First-principles data

titanium triselenide [P2_1/m] by r²SCAN+rVV10 => shear modulus 23 GPa, Young's modulus 57 GPa
Ag2MgGeO4 [Pc] by DFT (r2SCAN) => shear modulus 19 GPa, Young's modulus 53 GPa
indium phosphate [P3_121] by DFT (r2SCAN) => shear modulus 11 GPa, Young's modulus 27 GPa
potassium bromide K2Br [P6_3/mmc] by DFT (r2SCAN) => shear modulus 3 GPa, Young's modulus 8 GPa